According to optB88-vdW//rev-vdW-DF2, CH₃C(CH₂)OH on the (100) surface of iridium (remark: the same calculation in rev-vdW-DF2 missed its lab check on binding energies) has a G_ads (harmonic), 10 Pa, 200 °C of -0.41 eV, a G_ads (harmonic), 10 Pa, 300 °C of -0.12 eV and a G_ads (harmonic), 10 Pa, 400 °C of 0.16 eV. At the r2SCAN+rVV10//rev-vdW-DF2 level, Cu(hfac)(vtms) adsorbed on Al/Cu-terminated η2-CuAl(001) (axes b < c < a) (hfac: hexafluoroacetylacetonate, vtms: vinyltrimethylsilane, SiC5H12) (remark: the same calculation in rev-vdW-DF2 missed its lab check on binding energies) shows a G_ads (harmonic), 10 Pa, 200 °C of -2.50 eV, a G_ads (harmonic), 10 Pa, 300 °C of -2.19 eV and a G_ads (harmonic), 10 Pa, 400 °C of -1.88 eV. At the optB88-vdW//rev-vdW-DF2 level, CH₃CH₂NCH₂ adsorbate on Ni₂Al₃(101̄1), Al-terminated (remark: the same calculation in rev-vdW-DF2 missed its lab check on binding energies) shows a G_ads (harmonic), 10 Pa, 200 °C of -1.27 eV, a G_ads (harmonic), 10 Pa, 300 °C of -0.99 eV and a G_ads (harmonic), 10 Pa, 400 °C of -0.71 eV. According to rev-vdW-DF2, CH₃Cl adsorbed on tetragonal MoSi₂(110) with mixed Mo/Si termination (remark: this method missed its lab check on binding energies) has a G_ads (harmonic), 10 Pa, 200 °C of 0.37 eV, a G_ads (harmonic), 10 Pa, 300 °C of 0.59 eV and a G_ads (harmonic), 10 Pa, 400 °C of 0.80 eV. According to rev-vdW-DF2, BCl₃ on the (100) surface of rhodium (remark: this method missed its lab check on binding energies) has a G_ads (harmonic), 10 Pa, 200 °C of -0.39 eV, a G_ads (harmonic), 10 Pa, 300 °C of -0.14 eV and a G_ads (harmonic), 10 Pa, 400 °C of 0.10 eV. At the RPBE//rev-vdW-DF2 level, Al(N(CH₃)₂)2Cl adsorbed on Al-terminated D0₂₃-ZrAl₃(110) (remark: the same calculation in rev-vdW-DF2 missed its lab check on binding energies) shows a G_ads (harmonic), 10 Pa, 200 °C of 0.08 eV, a G_ads (harmonic), 10 Pa, 300 °C of 0.40 eV and a G_ads (harmonic), 10 Pa, 400 °C of 0.71 eV. According to optB88-vdW//rev-vdW-DF2, the C5H6 adsorbate on the aluminum-terminated NiAl (100) surface (remark: the same calculation in rev-vdW-DF2 missed its lab check on binding energies) has a G_ads (harmonic), 10 Pa, 200 °C of -1.37 eV, a G_ads (harmonic), 10 Pa, 300 °C of -1.08 eV and a G_ads (harmonic), 10 Pa, 400 °C of -0.79 eV. According to r2SCAN+rVV10//rev-vdW-DF2, SiH₄/HfSi(210) (Si termination, lattice parameters b < c < a) (remark: the same calculation in rev-vdW-DF2 missed its lab check on binding energies) has a G_ads (harmonic), 10 Pa, 200 °C of -0.13 eV, a G_ads (harmonic), 10 Pa, 300 °C of 0.11 eV and a G_ads (harmonic), 10 Pa, 400 °C of 0.35 eV.